{"compound": "Cs4Th2(P2S6)3", "space_group": "P-1, No. 2", "method": "r2SCAN+rVV10", "elastic stiffness C45 [GPa]": -1.5, "elastic stiffness C46 [GPa]": -0.9, "elastic stiffness C56 [GPa]": -1.0}
{"compound": "La2RuPd", "space_group": "Amm2, No. 38", "method": "DFT (r2SCAN)", "elastic stiffness C11 [GPa]": 79.3, "elastic stiffness C12 [GPa]": 56.9, "elastic stiffness C13 [GPa]": 69.9, "elastic stiffness C22 [GPa]": 78.8, "elastic stiffness C23 [GPa]": 54.3, "elastic stiffness C33 [GPa]": 94.9}
{"compound": "Cu4As", "space_group": "I4/m, No. 87", "method": "DFT (r2SCAN)", "elastic stiffness C11 [GPa]": 183, "elastic stiffness C12 [GPa]": 110, "elastic stiffness C13 [GPa]": 117, "elastic stiffness C33 [GPa]": 179, "elastic stiffness C44 [GPa]": 50.1, "elastic stiffness C66 [GPa]": 24.8}
{"compound": "Sr2HfZrAs4", "space_group": "P2/m", "method": "DFT (r2SCAN)", "elastic stiffness C11 [GPa]": 135, "elastic stiffness C12 [GPa]": 35.6, "elastic stiffness C13 [GPa]": 46.9, "elastic stiffness C22 [GPa]": 136, "elastic stiffness C23 [GPa]": 47.2, "elastic stiffness C33 [GPa]": 133}